First-principles data

With r2SCAN on HSE06 geometries, we obtain for As_{N} in hexagonal gallium mononitride (charge +1, spin 1/2, about C1 symmetry, nucleus: Ga with 3 N at 1.92 to 1.93 Å and 1 As at 2.29 Å, 2.29 Å from the atom with the most spin) (remark: the isotropic part lacks core polarization; in a test radical the isotropic part was over 25% off the all-electron value) a gallium-69 contact hyperfine constant of -41.8 MHz and an axial hyperfine coupling constant b of ⁶⁹Ga (with A∥ = a + 2b) of -2.03 MHz.
Calculations on Vac_{Zn}–Si_{Ga} in indium gallium zinc oxide (InGaZnO4) in P2/m, No. 10 (Ga and Zn ordered in rows, charge 0, spin 1/2, about C1 symmetry, nucleus: Ga with 5 O at 1.87 to 2.18 Å, 1.89 Å from the atom with the most spin) with r2SCAN on HSE06 geometries (remark: this charge is never the stable one; the isotropic part lacks core polarization; in a test radical the isotropic part was over 25% off the all-electron value) yield a gallium-69 contact hyperfine constant of -98.5 MHz and an axial hyperfine coupling constant b of ⁶⁹Ga (with A∥ = a + 2b) of -1.18 MHz.
With HSE06 hybrid DFT, we obtain for O_{i}–Al_{Ga} in monoclinic gallium sesquioxide (charge +1, spin 1/2, on the Ga site with 6 O at a mean 2.00 Å, about C1 symmetry, nucleus: Ga with 4 O at 1.79 to 2.06 Å, 2.41 Å from the atom with the most spin) (remark: the isotropic part lacks core polarization) a gallium-69 contact hyperfine constant of -7.07 MHz and an axial hyperfine coupling constant b of ⁶⁹Ga (with A∥ = a + 2b) of 1.13 MHz.